DFT results

## amorphous In-Ga-Zn oxide (In:Ga:Zn = 5:1:3), H atom (of a hydroxyl; nearest O at 0.995 and 1.73 Å; its O has Zn at 2.05 Å (which has 5 O), In at 2.15 Å (5 O), In at 2.21 Å (5 O)) at interstitial H (charge -1; as a hydroxyl; nearest metals In at 2.5 Å, In at 2.5 Å, Zn at 2.5 Å, In at 2.6 Å and In at 2.7 Å)
DFT (r2SCAN) results
remark: such values missed their lab check, which had only other elements; a learned potential made the glass; it may ionize in a larger cell; metals trap two of the electrons, and in HSE06 such forms are almost never as stable as charge +1; includes a lasting rearrangement of the glass
²H NMR quadrupolar coupling parameter C_Q: 0.199 MHz
η_Q: 0.04

## a-InGaO (In:Ga = 1:5), H atom (neighbours Ga at 1.55 Å (which has 3 O); nearest O at 2.79 and 2.81 Å) at an O vacancy holding one H (charge +1; as H on metal; the missing O was bonded to 3 Ga; nearest metals Ga at 1.9 Å, Ga at 2.1 Å, Ga at 2.4 Å, Ga at 3.4 Å and Ga at 3.6 Å)
LAK on r2SCAN geometries results
remark: such values missed their lab check, which had only other elements; a learned potential made the glass; includes a lasting rearrangement of the glass
²H NMR quadrupolar coupling parameter C_Q: 0.087 MHz
η_Q: 0.04

## amorphous InGaZnO_x (In/Ga/Zn molar ratio 5/1/6), H atom (neighbours Zn at 1.68 Å (which has 3 O), Zn at 1.77 Å (4 O); nearest O at 2.55 and 2.73 Å; H at 1.73 Å) at two interstitial H from a split H2 (charge 0; as one H on metal and a hydroxyl; the metals nearest to either H are Zn at 1.7 Å, Zn at 1.8 Å, In at 2.7 Å, Zn at 2.7 Å and Zn at 2.7 Å)
DFT (r2SCAN) results
remark: such values missed their lab check, which had only other elements; a learned potential made the glass
²H NMR quadrupolar coupling parameter C_Q: 0.044 MHz
η_Q: 0.82

## amorphous InGaZnO_x (In/Ga/Zn molar ratio 1/1/4), H atom (of a hydroxyl; nearest O at 0.986 and 1.82 Å; its O has Ga at 1.87 Å (which has 4 O), Zn at 2.10 Å (4 O), Zn at 2.25 Å (4 O)) at interstitial H (charge -1; as a hydroxyl; nearest metals Ga at 2.4 Å, Ga at 2.6 Å, Ga at 2.6 Å, Zn at 2.7 Å and Zn at 2.8 Å)
HSE06 on r2SCAN geometries results
remark: such values missed their lab check, which had only other elements; a learned potential made the glass; it may ionize in a larger cell; metals trap two of the electrons, and in HSE06 such forms are almost never as stable as charge +1; includes a lasting rearrangement of the glass
²H NMR quadrupolar coupling parameter C_Q: 0.227 MHz
η_Q: 0.08

## a-GaZnO (Ga:Zn = 1:5), H atom (of a hydroxyl; nearest O at 1.017 and 1.50 Å; its O has Zn at 2.02 Å (which has 4 O), Zn at 2.06 Å (4 O), Zn at 2.07 Å (2 O)) at interstitial H (charge -1; as a hydroxyl; nearest metals Zn at 2.5 Å, Zn at 2.5 Å, Zn at 2.6 Å, Zn at 2.6 Å and Zn at 2.9 Å)
HSE06 on r2SCAN geometries results
remark: such values missed their lab check, which had only other elements; a learned potential made the glass; it may ionize in a larger cell; metals trap two of the electrons, and in HSE06 such forms are almost never as stable as charge +1; includes a lasting rearrangement of the glass
²H NMR quadrupolar coupling parameter C_Q: 0.155 MHz
η_Q: 0.05

## non-crystalline In₂O₃, H atom (neighbours In at 1.91 Å (which has 5 O), In at 1.91 Å (3 O); nearest O at 2.46 and 2.51 Å) at an O vacancy holding two H (charge 0; as two H on metals; the missing O was bonded to 4 In; nearest metals In at 2.1 Å, In at 2.2 Å, In at 2.4 Å, In at 2.9 Å and In at 3.9 Å)
HSE06 on r2SCAN geometries results
remark: such values missed their lab check, which had only other elements; a learned potential made the glass
²H NMR quadrupolar coupling parameter C_Q: 0.041 MHz
η_Q: 0.60

## amorphous In-Ga-Zn oxide (In:Ga:Zn = 2:1:3), H atom (of a hydroxyl; nearest O at 1.011 and 1.63 Å; its O has Ga at 1.95 Å (which has 5 O), In at 2.15 Å (6 O)) at interstitial H (charge -1; as a hydroxyl; nearest metals Ga at 2.3 Å, In at 2.7 Å, Zn at 2.7 Å, In at 2.9 Å and In at 3.0 Å)
LAK on r2SCAN geometries results
remark: such values missed their lab check, which had only other elements; a learned potential made the glass; the structure isn't a minimum in HSE06; it may ionize in a larger cell; metals trap two of the electrons, and in HSE06 such forms are almost never as stable as charge +1
²H NMR quadrupolar coupling parameter C_Q: 0.164 MHz
η_Q: 0.12

## amorphous InGaZnO_x (In/Ga/Zn molar ratio 2/3/1), H atom (neighbours Ga at 1.56 Å (which has 3 O), In at 2.34 Å (4 O); nearest O at 2.69 and 2.75 Å; H at 2.15 Å) at an O vacancy holding two H (charge 0; as two H on metals; the missing O was bonded to 1 In and 2 Ga; nearest metals Ga at 2.0 Å, In at 2.1 Å, Ga at 2.5 Å, In at 3.0 Å and Ga at 3.4 Å)
HSE06 on r2SCAN geometries results
remark: such values missed their lab check, which had only other elements; a learned potential made the glass
²H NMR quadrupolar coupling parameter C_Q: 0.079 MHz
η_Q: 0.12

## a-InZnO (In:Zn = 5:1), H atom (neighbours In at 1.87 Å (which has 4 O), In at 2.04 Å (5 O); nearest O at 2.41 and 2.62 Å) at interstitial H (charge -1; as H on metal; nearest metals In at 1.9 Å, In at 2.0 Å, In at 2.8 Å, Zn at 3.0 Å and In at 3.2 Å)
LAK on r2SCAN geometries results
remark: such values missed their lab check, which had only other elements; a learned potential made the glass; usually not the lowest form at this charge; includes a lasting rearrangement of the glass
²H NMR quadrupolar coupling parameter C_Q: 0.058 MHz
η_Q: 0.10

## a-GaZnO (Ga:Zn = 1:2), H atom (neighbours Ga at 1.62 Å (which has 3 O), Zn at 1.94 Å (3 O); nearest O at 2.70 and 2.74 Å) at an O vacancy holding one H (charge -1; as H on metal; the missing O was bonded to 1 Ga and 3 Zn; nearest metals Ga at 1.8 Å, Zn at 2.1 Å, Zn at 2.2 Å, Zn at 2.8 Å and Zn at 3.2 Å)
HSE06 on r2SCAN geometries results
remark: such values missed their lab check, which had only other elements; a learned potential made the glass; metals trap two of the electrons, and in HSE06 such forms are almost never as stable as charge +1
²H NMR quadrupolar coupling parameter C_Q: 0.072 MHz
η_Q: 0.18

## a-GaZnO (Ga:Zn = 1:1), H atom (neighbours Zn at 1.73 Å (which has 3 O), Zn at 1.78 Å (4 O), Ga at 2.09 Å (4 O); nearest O at 2.53 and 2.53 Å) at an O vacancy holding one H (charge +1; as H on metal; the missing O was bonded to 1 Ga and 3 Zn; nearest metals Zn at 1.7 Å, Zn at 2.0 Å, Ga at 2.1 Å, Zn at 2.9 Å and Ga at 3.4 Å)
DFT (r2SCAN) results
remark: such values missed their lab check, which had only other elements; a learned potential made the glass
²H NMR quadrupolar coupling parameter C_Q: 0.047 MHz
η_Q: 0.79

## amorphous InGaZnO_x (In/Ga/Zn molar ratio 1/3/2), H atom (neighbours Zn at 1.68 Å (which has 3 O), In at 2.05 Å (5 O); nearest O at 2.76 and 2.81 Å) at an O vacancy holding one H (charge +1; as H on metal; the missing O was bonded to 2 In, 1 Ga and 1 Zn; nearest metals In at 2.0 Å, Zn at 2.1 Å, In at 2.4 Å, Ga at 3.0 Å and Ga at 3.3 Å)
DFT (r2SCAN) results
remark: such values missed their lab check, which had only other elements; a learned potential made the glass
²H NMR quadrupolar coupling parameter C_Q: 0.046 MHz
η_Q: 0.56

## amorphous In-Ga-Zn oxide (In:Ga:Zn = 4:1:1), H atom (neighbours In at 1.77 Å (which has 5 O); nearest O at 2.64 and 2.72 Å) at an O vacancy holding one H (charge -1; as H on metal; the missing O was bonded to 2 In, 1 Ga and 1 Zn; nearest metals Zn at 2.0 Å, In at 2.2 Å, In at 2.3 Å, Ga at 2.5 Å and Ga at 3.3 Å)
DFT (r2SCAN) results
remark: such values missed their lab check, which had only other elements; a learned potential made the glass; it may ionize in a larger cell; metals trap two of the electrons, and in HSE06 such forms are almost never as stable as charge +1
²H NMR quadrupolar coupling parameter C_Q: 0.056 MHz
η_Q: 0.01

## amorphous InGaZnO_x (In/Ga/Zn molar ratio 1/4/1), H atom (neighbours Ga at 1.63 Å (which has 3 O), Ga at 1.82 Å (4 O); nearest O at 2.50 and 2.65 Å) at an O vacancy holding two H (charge +2; as one H on metal and a hydroxyl; the missing O was bonded to 3 Ga and 1 Zn; nearest metals Ga at 1.8 Å, Ga at 2.0 Å, Ga at 2.4 Å, Zn at 2.7 Å and Ga at 3.5 Å)
DFT (r2SCAN) results
remark: such values missed their lab check, which had only other elements; a learned potential made the glass
²H NMR quadrupolar coupling parameter C_Q: 0.083 MHz
η_Q: 0.20

## amorphous InGaZnO_x (In/Ga/Zn molar ratio 3/2/1), H atom (neighbours In at 1.98 Å (which has 4 O), In at 2.01 Å (5 O); nearest O at 2.68 and 2.70 Å) at an O vacancy holding one H (charge +1; as H on metal; the missing O was bonded to 2 In, 1 Ga and 1 Zn; nearest metals In at 2.0 Å, In at 2.1 Å, Ga at 2.7 Å, Zn at 2.9 Å and Zn at 3.0 Å)
LAK on r2SCAN geometries results
remark: such values missed their lab check, which had only other elements; a learned potential made the glass
²H NMR quadrupolar coupling parameter C_Q: 0.041 MHz
η_Q: 0.32

## a-GaZnO (Ga:Zn = 2:1), H atom (of a hydroxyl; nearest O at 0.973 and 2.12 Å; its O has Ga at 1.93 Å (which has 5 O), Zn at 2.08 Å (5 O), Zn at 2.16 Å (5 O)) at interstitial H (charge +1; as a hydroxyl; nearest metals Zn at 2.4 Å, Ga at 2.4 Å, Ga at 2.5 Å, Zn at 2.6 Å and Ga at 2.7 Å)
HSE06 on r2SCAN geometries results
remark: such values missed their lab check, which had only other elements; a learned potential made the glass
²H NMR quadrupolar coupling parameter C_Q: 0.275 MHz
η_Q: 0.03

## a-InZnO (In:Zn = 1:2), H atom (of a hydroxyl; nearest O at 0.995 and 1.67 Å; its O has Zn at 2.09 Å (which has 5 O), In at 2.15 Å (5 O), In at 2.16 Å (5 O)) at interstitial H (charge -1; as a hydroxyl; nearest metals Zn at 2.2 Å, Zn at 2.5 Å, Zn at 2.6 Å, In at 2.8 Å and In at 2.9 Å)
HSE06 on r2SCAN geometries results
remark: such values missed their lab check, which had only other elements; a learned potential made the glass; it may ionize in a larger cell; metals trap two of the electrons, and in HSE06 such forms are almost never as stable as charge +1
²H NMR quadrupolar coupling parameter C_Q: 0.201 MHz
η_Q: 0.07

## a-InGaO (In:Ga = 1:1), H atom (neighbours In at 1.85 Å (which has 4 O), Ga at 2.07 Å (4 O); nearest O at 2.63 and 2.65 Å) at an O vacancy holding one H (charge +1; as H on metal; the missing O was bonded to 2 In and 2 Ga; nearest metals Ga at 2.1 Å, In at 2.2 Å, Ga at 2.4 Å, In at 2.9 Å and In at 3.4 Å)
HSE06 on r2SCAN geometries results
remark: such values missed their lab check, which had only other elements; a learned potential made the glass; the structure isn't a minimum in HSE06
²H NMR quadrupolar coupling parameter C_Q: 0.046 MHz
η_Q: 0.27

## amorphous InGaZnO_x (In/Ga/Zn molar ratio 1/3/6), H atom (neighbours Zn at 1.62 Å (which has 3 O), In at 1.94 Å (5 O); nearest O at 2.62 and 2.68 Å) at an O vacancy holding one H (charge -1; as H on metal; the missing O was bonded to 3 In and 1 Zn; nearest metals In at 2.1 Å, Zn at 2.3 Å, In at 2.4 Å, In at 2.4 Å and In at 3.1 Å)
HSE06 on r2SCAN geometries results
remark: such values missed their lab check, which had only other elements; a learned potential made the glass; it may ionize in a larger cell; metals trap two of the electrons, and in HSE06 such forms are almost never as stable as charge +1
²H NMR quadrupolar coupling parameter C_Q: 0.064 MHz
η_Q: 0.31

## amorphous InGaZnO_x (In/Ga/Zn molar ratio 2/1/2), H atom (of a hydroxyl; nearest O at 0.993 and 1.68 Å; its O has Zn at 2.06 Å (which has 4 O), In at 2.17 Å (6 O), In at 2.36 Å (4 O)) at interstitial H (charge -1; as a hydroxyl; nearest metals In at 2.6 Å, Zn at 2.6 Å, Zn at 2.6 Å, In at 2.7 Å and In at 2.8 Å)
HSE06 on r2SCAN geometries results
remark: such values missed their lab check, which had only other elements; a learned potential made the glass; it may ionize in a larger cell; metals trap two of the electrons, and in HSE06 such forms are almost never as stable as charge +1
²H NMR quadrupolar coupling parameter C_Q: 0.210 MHz
η_Q: 0.02

## low-density a-InGaZnO₄ (ρ = 4.75 g/cm³), H atom (neighbours Ga at 1.57 Å (which has 3 O); nearest O at 2.56 and 2.71 Å) at an O vacancy holding one H (charge -1; as H on metal; the missing O was bonded to 2 In, 1 Ga and 1 Zn; nearest metals In at 1.7 Å, Ga at 2.0 Å, In at 2.4 Å, Zn at 2.7 Å and Zn at 3.4 Å)
DFT (r2SCAN) results
remark: such values missed their lab check, which had only other elements; a learned potential made the glass; it may ionize in a larger cell; metals trap two of the electrons, and in HSE06 such forms are almost never as stable as charge +1
²H NMR quadrupolar coupling parameter C_Q: 0.067 MHz
η_Q: 0.10

## a-InZnO (In:Zn = 1:5), H atom (neighbours Zn at 1.66 Å (which has 3 O), Zn at 1.69 Å (3 O); nearest O at 2.61 and 2.67 Å) at an O vacancy holding two H (charge +2; as one H on metal and a hydroxyl; the missing O was bonded to 4 Zn; nearest metals Zn at 1.9 Å, Zn at 2.0 Å, Zn at 2.2 Å, Zn at 2.4 Å and Zn at 2.7 Å)
DFT (r2SCAN) results
remark: such values missed their lab check, which had only other elements; a learned potential made the glass
²H NMR quadrupolar coupling parameter C_Q: 0.056 MHz
η_Q: 0.56

## a-GaZnO (Ga:Zn = 5:1), H atom (of a hydroxyl; nearest O at 0.974 and 1.92 Å; its O has Ga at 1.99 Å (which has 5 O), Zn at 2.09 Å (5 O)) at interstitial H (charge -1; as a hydroxyl; nearest metals Ga at 2.5 Å, Ga at 2.5 Å, Ga at 2.5 Å, Zn at 2.6 Å and Ga at 3.2 Å)
LAK on r2SCAN geometries results
remark: such values missed their lab check, which had only other elements; a learned potential made the glass; metals trap two of the electrons
²H NMR quadrupolar coupling parameter C_Q: 0.265 MHz
η_Q: 0.02